Simulation summary

the reaction SiH3OC(CH3)(CHC(CH3)(O))* → acac* + SiH3* on Ni/Si-terminated NiSi(111), acac: acetylacetonate by rev-vdW-DF2 (remark: not checked against measurements; a lower, chelated state may have been missed) -> reaction energy with each species adsorbed separately -0.83 eV
gas-phase dissociation V(OiPr)⁺ → V⁺ + OiPr by ωB97M-V//ωB97X-D3(BJ) (remark: not checked against measurements; unsure, as CCSD(T) disagrees) -> ΔE of dissociation at 0 K 4.12 eV